Computed values

Task: estimate the r²SCAN result for Cd on Hf's site in HfO2 [Pca21] (remark: this charge state isn't settled).
Answer: Bader charge of the Cd atom (defect charge +1) 1.40 e

Task: estimate the PBE0-D3(BJ)//ωB97X-D3(BJ) result for the gas-phase ion-pair formation e⁻ + GaEtCl2 → GaCl2⁻ + C2H5⁺ + e⁻ (remark: not checked against measurements).
Answer: thermochemical threshold energy at 0 K 8.10 eV

Task: estimate the r2SCAN + transition-state theory with r2SCAN vibrations result for Auᵢ in AlAu [P2₁/m] (β = 92°) (remark: this method missed its lab check on diffusion in compounds).
Answer: log10 of the defect's own diffusion coefficient in cm²/s at 300 °C (across (100)) -9.8

Q: What does scalar-relativistic r2SCAN give for the boron–molybdenum neutral-atom pair in isolation (state: lowest found, ratio: interaction energy / unscreened nuclear repulsion energy) (remark: not checked against measurements)?
A: The screening function (0.9 Å apart) is 0.0169, the screening function (1 Å apart) is 0.0109, the screening function (1.1 Å apart) is 0.00687, the screening function (1.2 Å apart) is 0.00416, the screening function (1.3 Å apart) is 0.00222 and the screening function (1.4 Å apart) is 0.000841.

Q: What does harmonic transition-state theory on RPBE//rev-vdW-DF2 give for Co(PF₃)(a) → Co(a) + PF₃(a) on the (0001) face of cobalt (remark: a bond is so stretched that an adsorbate may be little more than its pieces; a ligand is bound by another atom than usual; no saddle, as the path falls straight to the products)?
A: The log10 of the forward rate constant in s⁻¹ (200 °C) is 13.0, the log10 of the forward rate constant in s⁻¹ (300 °C) is 12.9 and the log10 of the forward rate constant in s⁻¹ (400 °C) is 12.8.

Q: What does RPBE//r2SCAN+rVV10 give for the etch step (*O)3SiF + HF(g) + HF(g) → (*O)2SiF2 + *OH + HF(g) (HF breaking the Si-O back bond, with a second HF as the proton's relay) on amorphous SiO₂ surface with 1.4 free OH/nm² (at the silicon atom that originally has one 1.58 Å Si-F bond and 1.63, 1.63 and 1.65 Å Si-O bonds, losing the 1.65 Å bond, 1.45 nm² per cell) (remark: r2SCAN+rVV10 missed its lab check on barriers; a lower adsorbed state, with the proton already passed, may exist; a lower path may exist; one patch of a glass that a learned potential made; one site of one small amorphous model; other bonds change too; the surface is metastable, as it has a lower form)?
A: The activation barrier (from the adsorbed state) is 0.92 eV and the overall barrier (largest rise from any state to a later one, desorption included) is 1.01 eV.

Task: estimate the PBEsol ΔSCF on r2SCAN+rVV10 geometries result for a surface Ir atom (bonded to 9 Ir, and to Si of the adsorbate; 0.1 Å above the adsorbate-free surface's top heavy atom) beside reacted trisilylamine (split into H3NSi3 (on Ir) and 6 × H (on Ir)) on uncovered (111) face of iridium (0.98 nm⁻² coverage) (remark: its lab check passed, but had no case like this; other products may be lower).
Answer: core-level Ir 4f7/2 binding energy (from the Fermi level, calibrated to one measured line) 60.45 eV and core-level Ir 4f7/2 binding-energy shift (relative to the substrate's own line) -0.36 eV

Q: What does r2SCAN with semicore states give for an In atom (bonded to 6 O at 2.05 to 2.46 Å) in low-density a-InGaZnO₄ (ρ = 5.53 g/cm³) (pristine, quenched model 6) (remark: such values missed their lab check, which had only other elements; a learned potential made the glass)?
A: The quadrupole coupling C_Q of ¹¹⁵In is 187 MHz.